Task: estimate the HSE06 result for Rh at an interstitial site in monoclinic hafnium oxide (spin magnetic moments of 1 and 0 μB in charge states +2 and +1, respectively) (remark: the host also self-traps holes; such barriers missed their lab check, and real ones can be far lower).
Answer: classical capture barrier from the configuration-coordinate curves (hole capture at charge +1) 0.55 eV and Marcus capture barrier (hole capture at charge +1) 0.43 eV